{"compound": "Al7AsSb6", "space_group": "I-4m2", "method": "PBEsol+SOC", "remark": "doubtful: it includes the strain energy of another functional's geometry", "formation enthalpy [eV atom⁻¹]": -0.1}
{"compound": "Co3Pt2Ni", "space_group": "P3m1", "method": "r²SCAN", "formation enthalpy [eV atom⁻¹]": 0.0}
{"compound": "Sr4Ca2SnGeSe8", "space_group": "C2/m", "method": "PET-OMat-S (machine-learned potential)", "formation enthalpy [eV atom⁻¹]": -1.6}
{"compound": "TiRh2Al", "space_group": "Fm-3m", "method": "RPA@PBEsol", "remark": "doubtful: it includes the strain energy of another functional's geometry", "formation enthalpy [eV atom⁻¹]": -1.0}
{"compound": "Al5InN2As4", "space_group": "P3m1", "method": "r²SCAN", "formation enthalpy [eV atom⁻¹]": -0.4}
{"compound": "Cs2Rb2NiPdSe4", "space_group": "Pmm2", "method": "HSE", "formation enthalpy [eV atom⁻¹]": -1.0}
{"compound": "KPtAu3C6N6", "space_group": "P312", "method": "GGA-PBEsol", "remark": "doubtful: a missing or small moment may come from starting with too little spin, or none", "formation enthalpy [eV atom⁻¹]": 0.4}
{"compound": "BiGaSeO6", "space_group": "P312", "method": "GGA-PBEsol", "remark": "doubtful: two programs disagree under PBEsol", "formation enthalpy [eV atom⁻¹]": -1.2}
{"compound": "H2GaCl5", "space_group": "P1", "method": "GAM", "remark": "doubtful: it includes the strain energy of another functional's geometry", "formation enthalpy [eV atom⁻¹]": -0.8}
{"compound": "TiSn2Se6", "space_group": "R-3", "method": "MACE-MPA-0 (machine-learned potential)", "remark": "doubtful: it includes the strain energy of another functional's geometry", "formation enthalpy [eV atom⁻¹]": -0.6}
{"compound": "Zr4WN5", "space_group": "R-3m", "method": "MACE-MPA-0 (machine-learned potential)", "formation enthalpy [eV atom⁻¹]": -1.4}
{"compound": "Li3CdIr4Rh4Al4", "space_group": "P-43m", "method": "GGA-PBEsol", "formation enthalpy [eV atom⁻¹]": -0.5}
{"compound": "CuAgCrO4", "space_group": "I-4", "method": "GGA-PBEsol", "formation enthalpy [eV atom⁻¹]": -1.2}
{"compound": "Mg4AlGaO7", "space_group": "P6_3/mmc", "method": "HSE", "remark": "doubtful: it includes the strain energy of another functional's geometry", "formation enthalpy [eV atom⁻¹]": -2.6}
{"compound": "IrCo2Ni2Al5", "space_group": "R3m", "method": "GGA-PBEsol", "formation enthalpy [eV atom⁻¹]": -0.7}
{"compound": "MnCu14Al", "space_group": "P4/mmm", "method": "SevenNet-l3i5 (machine-learned potential)", "formation enthalpy [eV atom⁻¹]": 0.0}
{"compound": "Y2Mn2Ga2B", "space_group": "C2/m", "method": "r²SCAN", "formation enthalpy [eV atom⁻¹]": -0.3}
{"compound": "Ti6NbAl5", "space_group": "Cmmm", "method": "HSE", "formation enthalpy [eV atom⁻¹]": -0.4}
{"compound": "BaMgAsO4F", "space_group": "C2/c", "method": "HSE", "formation enthalpy [eV atom⁻¹]": -2.6}
{"compound": "Ge3SiC2", "space_group": "Imm2", "method": "LAK", "remark": "doubtful: it includes the strain energy of another functional's geometry", "formation enthalpy [eV atom⁻¹]": 1.0}
{"compound": "FeInSi2", "space_group": "Cmcm", "method": "GGA-PBEsol", "formation enthalpy [eV atom⁻¹]": -0.2}
{"compound": "BeCd5S4Te2", "space_group": "P3m1", "method": "GGA-PBEsol", "formation enthalpy [eV atom⁻¹]": -0.5}
{"compound": "PbHOBr", "space_group": "P6_3mc", "method": "LDA", "remark": "doubtful: it includes the strain energy of another functional's geometry", "formation enthalpy [eV atom⁻¹]": -1.2}
{"compound": "C6H14P4O4Te2", "space_group": "P-1", "method": "rVV10", "formation enthalpy [eV atom⁻¹]": -0.2}